Computed values

- GeSiO4 [P321]: PBE (remark: doubtful: it includes the strain energy of another functional's geometry) energy of formation -2.1 eV per atom